Calculated properties

When a neutral vacant silver site (Va(Ag)) in AgZnGaSe3 (Cm, #8) (Ag-rich conditions) is calculated with r2SCAN+rVV10, the formation energy is 0.3 eV.

When the (10-2) surface of BiNiVO5 (P-1) is calculated with r2SCAN+U, the surface energy is 0.7 J/m².

We ran r2SCAN+rVV10 on bismuth iridate(111) (Fd-3m, #227) and found that its surface energy is 1.4 J/m².

When CsAu2Bi2 (I4/mmm, #139) is calculated with r2SCAN+rVV10, the net magnetic moment is 0.0 μB per atom.